First-principles data

Within TASK, Mn₂PbBr₆ (space group C2/m) is found to have an electron effective mass of 0.95 m_e.